First-principles data

ordered Zr0.125Ti0.875Si (Pmmm), ε_[100] = -1%, uniaxial; DFT (PBEsol); longest distance from Si to its first shell of neighbours: 2.837 Å; mean transverse strain: 0.294 %
Ge2 Pd2 Ru3 Si3 (Cmmm); DFT (r2SCAN); longest distance from Si to its first shell of neighbours: 2.625 Å
Ge1 Ni3 Pt1 Si3 (Pm), biaxially strained by +1.2% in the (001) plane; DFT (PBE); longest distance from Si to its first shell of neighbours: 2.765 Å; strain normal to the (001) plane: -1.281 %
ordered Si0.5Ge0.25Sn0.25 (Pmm2), biaxially strained by +3% in the (001) plane; DFT-LDA; longest distance from Si to its first shell of neighbours: 2.567 Å; strain normal to the (001) plane: -2.685 %
In2GeSiO7 (Cm), -2% biaxial strain in the (001) plane; DFT (PBEsol); longest distance from Si to its first shell of neighbours: 1.658 Å; strain normal to the (001) plane: 2.045 %
ordered Si0.5Sn0.5 (Cm), ε_[010] = -1%, uniaxial; DFT (PBEsol); longest distance from Si to its first shell of neighbours: 2.600 Å; mean transverse strain: 0.239 %
PdPtGeSi (Pm), -4.5% biaxial strain in the (100) plane; DFT (PBE); longest distance from Si to its first shell of neighbours: 2.998 Å; strain normal to the (100) plane: 5.622 %
C54 TiSi2 (Fddd), ε_[001] = -1%, uniaxial; DFT (PBE); longest distance from Si to its first shell of neighbours: 2.802 Å; mean transverse strain: 0.149 %
Ni1 Pd1 Pt2 Si4 (Pm), biaxially strained by -1% in the (100) plane; DFT (PBEsol); longest distance from Si to its first shell of neighbours: 2.698 Å; strain normal to the (100) plane: 1.006 %
ordered Sn0.5Si0.5O2 (P2_1/c), ε_[100] = +2%, uniaxial; DFT (PBEsol); longest distance from Si to its first shell of neighbours: 1.895 Å; mean transverse strain: -0.526 %
Ni7 Pt1 Si8 (Cm), P = 7.5 GPa; DFT (PBE); longest distance from Si to its first shell of neighbours: 2.763 Å; change in volume: -3.987 %
orthorhombic tridymite (SiO2) (C222_1); DFT (PBE); longest distance from Si to its first shell of neighbours: 1.624 Å
Co1 Ni1 Si4 (C2/m), biaxially strained by -3% in the (010) plane; DFT (PBE); longest distance from Si to its first shell of neighbours: 2.692 Å; strain normal to the (010) plane: 2.281 %
β-SiBr4, ε_[001] = +0.75%, uniaxial; r2SCAN+D3(BJ); longest distance from Si to its first shell of neighbours: 2.196 Å
Cd1 In2 Mg2 O8 Si1 (Cm), biaxially strained by +1.6% in the (001) plane; DFT (r2SCAN); longest distance from Si to its first shell of neighbours: 1.814 Å; strain normal to the (001) plane: -1.840 %
TiSi2O6 (C222), +1% uniaxial strain along [100]; DFT (PBEsol); longest distance from Si to its first shell of neighbours: 1.627 Å; mean transverse strain: -0.344 %
Ge2Si3 (Cm), at 1 GPa; DFT (PBE); longest distance from Si to its first shell of neighbours: 2.431 Å; change in volume: -1.243 %
Ni3 Pd2 Ru1 Si3 (Amm2); DFT (PBEsol); longest distance from Si to its first shell of neighbours: 2.608 Å
Li2 O5 Si2 (Ccc2), biaxially strained by +1% in the (001) plane; DFT (PBEsol); longest distance from Si to its first shell of neighbours: 1.667 Å; strain normal to the (001) plane: -0.583 %
Ni1 Pt1 Si2 (Pmc2_1), ε_[010] = +2.4%, uniaxial; DFT (r2SCAN); longest distance from Si to its first shell of neighbours: 2.736 Å; mean transverse strain: -0.738 %
CoNi3GeSi3 (Pm), -1.2% biaxial strain in the (001) plane; DFT-LDA; longest distance from Si to its first shell of neighbours: 2.679 Å; strain normal to the (001) plane: 1.223 %
Nb1 Si4 Ti1 (Pmma), biaxially strained by -1.5% in the (001) plane; DFT (r2SCAN); longest distance from Si to its first shell of neighbours: 3.140 Å; strain normal to the (001) plane: 1.059 %
Co4 Si4 Ti1 V3 (Pm), ε_[100] = -1.6%, uniaxial; DFT (PBEsol); longest distance from Si to its first shell of neighbours: 2.574 Å; mean transverse strain: 0.475 %
B27 TiSi, biaxially strained by +3% in the (001) plane; DFT (PBEsol); longest distance from Si to its first shell of neighbours: 2.758 Å; strain normal to the (001) plane: -1.467 %
ordered Ge0.5Si0.5O2 (C222_1); DFT (PBEsol); longest distance from Si to its first shell of neighbours: 1.630 Å
Hf2 Ni3 Si4 (Cmce); DFT (PBE); longest distance from Si to its first shell of neighbours: 2.815 Å
W4GeSi7 (Amm2), at 4 GPa; DFT (r2SCAN); longest distance from Si to its first shell of neighbours: 2.649 Å; change in volume: -1.680 %
Ni3 Pd2 Pt1 Si3 (Amm2), biaxially strained by +0.8% in the (010) plane; DFT (PBE); longest distance from Si to its first shell of neighbours: 2.622 Å; strain normal to the (010) plane: -0.972 %
Ge1 Si5 (Pmma); DFT (r2SCAN); longest distance from Si to its first shell of neighbours: 2.398 Å
In2Si2O7 (C2/m), +2% biaxial strain in the (001) plane; DFT (PBEsol); longest distance from Si to its first shell of neighbours: 1.648 Å; strain normal to the (001) plane: -2.204 %
Ge2Si (C2/m), +1% biaxial strain in the (001) plane; DFT (PBEsol); longest distance from Si to its first shell of neighbours: 2.425 Å; strain normal to the (001) plane: -0.620 %
Co1 Ni1 Ru2 Si8 (C2/m), biaxially strained by -1% in the (001) plane; DFT (PBE); longest distance from Si to its first shell of neighbours: 2.983 Å; strain normal to the (001) plane: 1.288 %